DFT results

Compound, Symmetry, System, Method, Remark, Result
TiN, Fm-3m, "under uniaxial tension along [110], all other stress components relaxed", RPBE, the same calculation in r2SCAN missed its lab check; in r2SCAN an instability sets in before the peak, ideal tensile strength (first maximum of the true stress) 48.1 GPa
W, Im-3m, "constant hydrostatic P = 4 GPa, tension ∥ [100], other σij relaxed, σ and ε referenced to the state under P alone", GGA-PBEsol, not checked against measurements, ideal tensile strength (first maximum of the true stress) 30.9 GPa; engineering strain corresponding to the ideal tensile strength 13.6 %